| Formula | Case | Theory | Remark | E<sub>seg</sub> vs. substitutional solute in bulk W (E<sub>seg</sub> < 0: segregation favored) [eV] |
|---|---|---|---|---|
| S at the Σ3 (112)[1-10] symmetric tilt grain boundary in bcc W | substituting for W 1.4 Å from the boundary plane, one solute atom per 0.74 nm² | r2SCAN meta-GGA | this method missed its lab check | -0.74 |